Simulation summary

| Formula | Space group | Theory | Result |
|---|---|---|---|
| cubic NiPS | No. 198 | DFT-r2SCAN | interband ε2 (3 eV) 19; interband ε2 (5 eV) 5.5 |
| cubic Ce₆Mg₂₃P | No. 225 | DFT-r2SCAN | interband ε2 (0.5 eV) 94; interband ε2 (0.75 eV) 74; interband ε2 (1 eV) 53; interband ε2 (1.25 eV) 38; interband ε2 (1.5 eV) 28; interband ε2 (2 eV) 16 |
| Ba3Mg2Sb4 | C2/m | r²SCAN+rVV10 | interband ε2 (3 eV) 13; interband ε2 (5 eV) 7.7 |
| hexagonal LaYPd₄Al₂ | No. 187 | DFT-r2SCAN | interband ε2 (3 eV) 9.8; interband ε2 (5 eV) 7.2 |
| hexagonal YPd₂Ag₃ | No. 191 | DFT-r2SCAN | interband ε2 (3 eV) 13; interband ε2 (5 eV) 4.6 |
| orthorhombic YAg₆In₆ | No. 71 | DFT-r2SCAN | interband ε2 (3 eV) 12; interband ε2 (5 eV) 3.6 |
| ThCr2Si2-type LaNi₂As₂ | - | DFT-r2SCAN | interband ε2 (3 eV) 8.1; interband ε2 (5 eV) 9.5 |
| orthorhombic NbPt₂ | No. 71 | DFT-r2SCAN | interband ε2 (3 eV) 26; interband ε2 (5 eV) 11 |
| monoclinic TiCu₂Au₂ | No. 12 | DFT-r2SCAN | interband ε2 (3 eV) 24; interband ε2 (5 eV) 6.2 |
| hexagonal SrAuIn | No. 189 | DFT-r2SCAN | interband ε2 (0.5 eV) 52; interband ε2 (0.75 eV) 51; interband ε2 (1 eV) 34; interband ε2 (1.25 eV) 24; interband ε2 (1.5 eV) 20; interband ε2 (2 eV) 13 |
| orthorhombic CaYCu₂Si₄ | No. 38 | DFT-r2SCAN | interband ε2 (0.5 eV) 54; interband ε2 (0.75 eV) 37; interband ε2 (1 eV) 27; interband ε2 (1.25 eV) 21; interband ε2 (1.5 eV) 17; interband ε2 (2 eV) 22 |
| orthorhombic Sr₃Mg₁₁ | No. 71 | DFT-r2SCAN | interband ε2 (0.5 eV) 104; interband ε2 (0.75 eV) 71; interband ε2 (1 eV) 47; interband ε2 (1.25 eV) 28; interband ε2 (1.5 eV) 19; interband ε2 (2 eV) 11 |
| cubic Ba₂FeCmO₆ | No. 225 | r²SCAN+U | interband ε2 (0.5 eV) 15; interband ε2 (0.75 eV) 5.8; interband ε2 (1 eV) 3.4; interband ε2 (1.25 eV) 11; interband ε2 (1.5 eV) 8.0; interband ε2 (2 eV) 2.5 |
| tetragonal La₃YAl₄ | No. 123 | DFT-r2SCAN | interband ε2 (0.5 eV) 13; interband ε2 (0.75 eV) 26; interband ε2 (1 eV) 40; interband ε2 (1.25 eV) 44; interband ε2 (1.5 eV) 42; interband ε2 (2 eV) 25 |
| orthorhombic Mg₃Zr₅ | No. 25 | DFT-r2SCAN | interband ε2 (0.5 eV) 91; interband ε2 (0.75 eV) 56; interband ε2 (1 eV) 48; interband ε2 (1.25 eV) 42; interband ε2 (1.5 eV) 32; interband ε2 (2 eV) 23 |
| CaNi2Zn3 | P6/mmm | DFT-r2SCAN | interband ε2 (3 eV) 11; interband ε2 (5 eV) 4.0 |
| orthorhombic Ca₄PdCu₃ | No. 25 | DFT-r2SCAN | interband ε2 (0.5 eV) 50; interband ε2 (0.75 eV) 32; interband ε2 (1 eV) 24; interband ε2 (1.25 eV) 18; interband ε2 (1.5 eV) 14; interband ε2 (2 eV) 12 |
| monoclinic In₅Bi₂ | No. 12 | r²SCAN+rVV10 | interband ε2 (0.5 eV) 89; interband ε2 (0.75 eV) 70; interband ε2 (1 eV) 72; interband ε2 (1.25 eV) 56; interband ε2 (1.5 eV) 43; interband ε2 (2 eV) 29 |
| rhombohedral Lu₃Pd₄ | No. 148 | DFT-r2SCAN | interband ε2 (0.5 eV) 93; interband ε2 (0.75 eV) 67; interband ε2 (1 eV) 47; interband ε2 (1.25 eV) 30; interband ε2 (1.5 eV) 17; interband ε2 (2 eV) 9.5 |
| monoclinic Zr₂V₃Si₄ | No. 14 | DFT-r2SCAN | interband ε2 (3 eV) 13; interband ε2 (5 eV) 10 |
| orthorhombic MgRh₂P | No. 63 | DFT-r2SCAN | interband ε2 (0.5 eV) 51; interband ε2 (0.75 eV) 39; interband ε2 (1 eV) 27; interband ε2 (1.25 eV) 16; interband ε2 (1.5 eV) 12; interband ε2 (2 eV) 11 |
| Ca3PtGa3Si2 | P-62m | DFT-r2SCAN | interband ε2 (3 eV) 14; interband ε2 (5 eV) 8.1 |
| trigonal HfAgB | No. 164 | DFT-r2SCAN | interband ε2 (3 eV) 8.7; interband ε2 (5 eV) 7.4 |
| rhombohedral In₂Ga₃ | No. 166 | DFT-r2SCAN | interband ε2 (0.5 eV) 250; interband ε2 (0.75 eV) 154; interband ε2 (1 eV) 108; interband ε2 (1.25 eV) 63; interband ε2 (1.5 eV) 38; interband ε2 (2 eV) 18 |
| hexagonal BaAg₂Al₃ | No. 191 | DFT-r2SCAN | interband ε2 (0.5 eV) 18; interband ε2 (0.75 eV) 20; interband ε2 (1 eV) 25; interband ε2 (1.25 eV) 40; interband ε2 (1.5 eV) 35; interband ε2 (2 eV) 20 |
| Pr5Ge3C | P63/mcm | DFT-r2SCAN | interband ε2 (3 eV) 10; interband ε2 (5 eV) 11 |
| NiCu3 | C2/m | DFT-r2SCAN | interband ε2 (0.5 eV) 36; interband ε2 (0.75 eV) 38; interband ε2 (1 eV) 31; interband ε2 (1.25 eV) 28; interband ε2 (1.5 eV) 24; interband ε2 (2 eV) 17 |
| tetragonal MgAgIn₂ | No. 139 | DFT-r2SCAN | interband ε2 (0.5 eV) 141; interband ε2 (0.75 eV) 81; interband ε2 (1 eV) 57; interband ε2 (1.25 eV) 45; interband ε2 (1.5 eV) 33; interband ε2 (2 eV) 18 |
| orthorhombic Sr₂Pd₃ | No. 64 | DFT-r2SCAN | interband ε2 (3 eV) 11; interband ε2 (5 eV) 4.8 |
| monoclinic AgGe₃Te₄ | No. 6 | r²SCAN+rVV10 | interband ε2 (0.5 eV) 36; interband ε2 (0.75 eV) 36; interband ε2 (1 eV) 20; interband ε2 (1.25 eV) 35; interband ε2 (1.5 eV) 36; interband ε2 (2 eV) 37 |
| La2MgS3 | P-3m1 | DFT-r2SCAN | interband ε2 (0.5 eV) 16; interband ε2 (0.75 eV) 2.8; interband ε2 (1 eV) 2.7; interband ε2 (1.25 eV) 9.6; interband ε2 (1.5 eV) 18; interband ε2 (2 eV) 3.4 |
| tetragonal Ni₂CuZn₅ | No. 139 | DFT-r2SCAN | interband ε2 (0.5 eV) 45; interband ε2 (0.75 eV) 13; interband ε2 (1 eV) 7.0; interband ε2 (1.25 eV) 6.3; interband ε2 (1.5 eV) 6.2; interband ε2 (2 eV) 8.1 |